Computed values

Mg4NiAu2 (R-3m) by PET-OMat-S (machine-learned potential) => lowest optical phonon at the zone centre (negative if imaginary) 53.70 cm⁻¹